{"formula": "LaMoN3", "sg": "Pmc2_1", "xc": "r²SCANh", "V/N [Å³ per atom]": 14}